First-principles data

## Al2GaAs3 (Imm2), at p = 3 GPa
GFN1-xTB (tight binding) results
volume per atom: 21.5 Å³ per atom

## LiAuPbAl (F-43m)
PBE+D3(BJ) results
volume per atom: 19.9 Å³ per atom